{"formula": "Si", "sg": "Fd-3m", "case": "interstitial Zn at the 30° Shockley partial, Burgers vector 1/6⟨112⟩, line along ⟨110⟩, glide plane (111), core structure: glide set, with its core atoms paired along the line, one defect per 15.4 Å of line", "xc": "HSE06 on r2SCAN geometries", "remark": "the same calculation in r2SCAN missed its lab check", "E_b to the dislocation (E_b > 0 attractive), E_F at midgap, q_core = 0, q_bulk = +1 [eV]": 1.37, "defect–dislocation interaction energy at defect charge q = +1, with attraction counted as positive [eV]": 1.07, "defect–dislocation interaction energy at defect charge q = 0, with attraction counted as positive [eV]": 1.54}